## Cu3Au-type Ni₃Mn, +1% biaxial strain in (111), no Poisson relaxation
DFT-PBEsol results
mean nearest-neighbor separation: 2.486 Å
smallest first-neighbour distance of nickel: 2.486 Å
first-shell Ni bond distance (max.): 2.503 Å